{"formula": "ilmenite-type zinc metasilicate", "sg": "No. 148", "case": "under biaxial strain of +2% in the (10-10) plane, other dimensions fixed", "xc": "DFT-HSE06", "average nearest-neighbor distance [Å]": 1.826, "shortest Zn nearest-neighbour distance [Å]": 1.986, "longest center-to-vertex distance in the Zn coordination polyhedron [Å]": 2.003}
{"formula": "ScBr2I", "sg": "No. 12", "case": "under biaxial strain of +2.4% in the (001) plane, other dimensions fixed", "xc": "HSE06+D3", "remark": "doubtful", "electron effective mass [m_0]": 1.61}
{"formula": "Ba3WN3", "sg": "Cmcm", "xc": "DFT-HSE06", "average DOS within approximately ±0.4 eV of the Fermi level [states/eV per atom]": 0.271}
{"formula": "Tl2SCl4Br2", "sg": "No. 139", "xc": "HLE16", "orientationally averaged effective hole mass (harmonic average) [m_0]": 2.709}
{"formula": "Pb3CdSnTe5", "sg": "No. 160", "case": "R3m configuration, 7% heteroatomic pairs", "xc": "DFT-PBEsol", "formation energy from the elements [eV/atom]": -0.33}
{"formula": "SrCa3Ag4", "sg": "P3m1", "xc": "PET-OMat-S (machine-learned potential)", "bulk elastic modulus [GPa]": 22}
{"formula": "TaAg5Zn4", "sg": "P4/mmm", "xc": "PET-OMat-S (machine-learned potential)", "formation energy from the elements [eV/atom]": 0.03}
{"formula": "MgLi2PbS4", "sg": "I-42m", "xc": "DFT-HSE06", "calculated band gap [eV]": 2.35}
{"formula": "AgInAl5", "sg": "No. 123", "xc": "DFT-HSE06", "formation energy from the elements [eV/atom]": 0.12}
{"formula": "TaAlSi", "sg": "No. 11", "xc": "DFT-PBEsol", "average DOS within approximately ±0.4 eV of the Fermi level [states/eV per atom]": 0.372}
{"formula": "argon (Ar)", "sg": "No. 225", "case": "at p = 4 GPa", "xc": "evGW0@r2SCAN", "calculated smallest direct gap [eV]": 14.02, "measured": "Ar (fcc, Fm-3m) at ambient pressure: band gap 14.2 eV"}
{"formula": "PO2", "sg": "No. 14", "xc": "HSE06+D3(BJ)", "calculated band gap [eV]": 6.30}
{"formula": "SrLaO4", "sg": "No. 12", "case": "C2/m configuration, 64% heteroatomic pairs", "xc": "DFT-r2SCAN", "average DOS within approximately ±0.4 eV of the Fermi level [states/eV per atom]": 0.944, "total-energy difference E − E(ordered Cm) [meV/atom]": -6.489}
{"formula": "CBr4", "sg": "C2/c", "case": "at 8 GPa", "xc": "HSE06+BSE", "binding energy of the lowest zero-momentum exciton [eV]": 0.775, "refractive index at λ = 589 nm from the Bethe–Salpeter equation": 2.332, "measured": "CBr4 (monoclinic, C2/c) at ambient pressure: refractive index 1.726 (at 589 nm, greatest principal value)"}
{"formula": "C4H10N4O2", "sg": "P21/c", "case": "+5.4% shear strain between [010] and [001]", "xc": "DFT (LDA)", "calculated smallest direct gap [eV]": 4.237}
{"formula": "HgZn5Te6", "sg": "P3m1", "xc": "HSE06@PBE", "calculated smallest direct gap [eV]": 1.216}